Simulation summary

PBEsol on r2SCAN+rVV10 geometries predicts that an isolated slab with 6 metal-atom layers built from bulk P21/c HfO2 in the (010) orientation (NH groups replacing surface oxygen one for one, 1 per 26 Å² on each face) (remark: not checked against measurements) has a surface energy γ (mean of both faces, relative to the crystal and free NH3 and H2O at 0 K) of 2.1 J m-2, an energy with respect to the bulk monoclinic (P21/c) phase and isolated NH3 and H2O molecules at 0 K of 576.5 meV per cation and a reaction energy relative to the bare film per O replaced by NH, with NH3 consumed and H2O released (negative if favorable) of 1.028 eV.
HSE06 on r2SCAN+rVV10 geometries gives an isolated slab with 3 metal-atom layers built from bulk P21/c ZrO2 in the (101) orientation (unpassivated) (remark: not checked against measurements; it may have no barrier to the lower form; only metastable) a surface energy γ (mean of both faces) of 1.8 J m-2, a total energy relative to the bulk m-phase (P21/c) of 1546.1 meV per cation and a vacuum-level difference ΔE_vac between the two sides (absolute value) of 0.01 eV.
one-shot HSE06 on r2SCAN+rVV10 orbitals and geometries gives a slab model of the tetragonal Hf0.5Zr0.5O2 (100) surface (P42/nmc, free-standing, 8 cation layers) (indexed with a = 3.6 Å, b = 3.6 Å, c = 5.2 Å, Hf and Zr on alternating planes, each surface with 2 × (2 F in place of one O) per 37 Å²) (remark: not checked against measurements; it may have no barrier to the lower form; only metastable) a surface energy γ (mean of both faces, relative to the crystal and free HF and H2O at 0 K) of -0.5 J m-2 and an energy with respect to the bulk monoclinic (P21/c) phase and isolated HF and H2O molecules at 0 K of -8.7 meV per cation.
LDA on r2SCAN+rVV10 geometries gives a freestanding anatase (I41/amd) TiO2 (100) slab with 3 cation layers (unpassivated) (remark: not checked against measurements; it may have no barrier to the lower form; only metastable) a surface energy γ (mean of both faces) of 1.0 J m-2 and a vacuum-level difference ΔE_vac between the two sides (absolute value) of 0.00 eV.
one-shot HSE06 on r2SCAN+rVV10 orbitals and geometries predicts that a (100) slab in vacuum with 8 cation layers cleaved from bulk rock-salt MgO (space group Fm-3m) (2×2 cell, with 1 × (O replaced by 2 Cl) on each face per 35 Å² cell) (remark: not checked against measurements) has a surface energy γ (mean of both faces, relative to the crystal and free HCl and H2O at 0 K) of 0.8 J m-2, an energy relative to the bulk rock salt (Fm-3m) phase and free HCl and H2O at 0 K of 115.9 meV per cation, an energy of the exchange reaction between the bare film and HCl, evolving H2O, per O replaced by 2 Cl (negative if exothermic) of -0.290 eV and an ionisation energy change ΔIE from the bare film (bulk band-edge reference, two-face average) of 3.15 eV.